| Compound | Space group | System | Theory | Remark | Result |
|---|---|---|---|---|---|
| Tl₂CuNiF₆ | P4/mmm | neutral vacancy on the Tl sublattice (V_Tl), relative to the pure elements, supercell of 30 atoms | r²SCAN | not the ground state; doubtful | formation energy E_f 2.76 eV |
| Mg₆Pt₂Ag (101̄0) surface | P3̄m1 | 4.0 Å thin film | HSE12 | - | work function φ 3.08 eV |